MgIn2GeO6 (R3) | r²SCAN | G-modulus 87 GPa | Young's modulus E 222 GPa
Co5Ga (C2/m) | r²SCAN | G-modulus 77 GPa | Young's modulus E 203 GPa
Zr6O11 (Pmm2) | r²SCAN | G-modulus 58 GPa | Young's modulus E 156 GPa
HfTaN2 (Pbcm) | r²SCAN | G-modulus 185 GPa | Young's modulus E 464 GPa